Simulation summary

SrBiS2Br (space group Pnma, #62) by r2SCAN+rVV10 → mean atomic volume 27.8 Å³ per atom
Be2(SCN)2S (space group P-3m1, #164) by r2SCAN+rVV10 → mean atomic volume 16.2 Å³ per atom
Ba2CuAsF2 (space group P63/mmc, #194) by r2SCAN → mean atomic volume 22.5 Å³ per atom
Mg15H22F8 (space group C2/m, #12) by HSE06 → mean atomic volume 15.8 Å³ per atom